{"compound": "AlZnRhTi", "space_group": "F-43m, cubic", "method": "r²SCAN", "shear modulus of elasticity [GPa]": 51.8, "tensile modulus [GPa]": 141, "Poisson ratio": 0.36, "crystal density [g/cm^3]": 7.08, "hydrostatic bulk modulus [GPa]": 167, "Ranganathan–Ostoja-Starzewski anisotropy index": 5.5}